Computed values

PET-OMat-S (machine-learned potential) run on antimony trisulfide (Sb2S3), isolated sheet (remark: without LO-TO splitting) finished: ω_max(Γ) = 279 1/cm
GGA-PBEsol run on Co-Ni-Cu compound Co2NiCu (Imm2) finished: lattice parameter along the a axis = 2.466 Å, cell parameter along the b axis = 8.130 Å, c-axis length = 4.241 Å, crystal density = 9.379 g/cm³, average nearest-neighbor distance = 2.452 Å, distance from cobalt to the closest atom in its first coordination shell = 2.453 Å
PET-MAD-S 1.6 (machine-learned potential) run on TaWPt2Te8 (tantalum tungsten platinum telluride) (P2/m) finished: formation enthalpy = -0.21 eV atom⁻¹
HSE run on copper antimony disulfide (CuSbS2) (R3m) finished: calculated energy band gap = 0.00 eV [measured: CuSbS2 (phase not stated): band gap = 1.55 eV (300 K, indirect, optical absorption)]
GGA-PBE run on PbSi9 (R3m), at 6 GPa finished: volume change = -6.625 %
HSE06@PBE run on ordered Cd0.6Zn0.2Hg0.2Se0.2Te0.8 (C222) finished: calculated energy band gap = 1.02 eV
SevenNet-l3i5 (machine-learned potential) run on GeSi5N8 (I-4), -1.5% biaxial strain in the (001) plane finished: energy difference ΔE with respect to the unstrained lattice = 4.832 meV per atom, mean biaxial stress (tension positive) = -5.133 GPa
GGA-PBEsol run on Sc2YN3 (scandium yttrium nitride) (P-3m1), biaxially strained by -1% in the (0001) plane finished: electronic DOS in a window of about ±0.2 eV centered on the Fermi energy = 0.032 states/eV per atom, energy difference ΔE with respect to the unstrained lattice = 3.582 meV per atom, mean biaxial stress (tension positive) = -4.545 GPa
GGA-PBEsol run on W8CoNiSi2 (tungsten cobalt nickel silicide) (P422), biaxially strained by -4.5% in the (001) plane finished: εzz (z normal to the (001) plane) = 4.247 %
GGA-PBEsol run on MnVAsP (P3m1), at 4.5 GPa finished: cell volume per atom = 13.1 Å^3/atom
PET-OMat-S (machine-learned potential) run on LiScCo4Se8 (lithium scandium cobalt selenide) (F-43m) finished: compression modulus = 70 GPa
EAM (force field) run on FePt2Ni (P4/mmm) (remark: not the ground state) finished: elastic modulus C44 = 87.46 GPa, νH = 0.381, longitudinal sound velocity vl (polycrystalline) = 4.158 km s⁻¹, polycrystalline shear wave velocity = 1.824 km s⁻¹, θD from elastic constants = 262.6 K
r²SCAN run on MoWSe6 (P4mm) (remark: doubtful) finished: electronic DOS in a window of about ±0.2 eV centered on the Fermi energy = 0.293 states/eV per atom
PW91 run on HfWC2 (hafnium tungsten carbide) (P4/mmm) finished: cell volume per atom = 11.4 Å^3/atom
GGA-PBE run on Mg3FeB8 (magnesium iron boride) (Cmmm), biaxially strained by +1.5% in the (001) plane finished: net spin moment = 0.14 μ_B/atom
LDA run on gallium tantalate (GaTaO4) (C2) finished: cell volume per atom = 15.3 Å^3/atom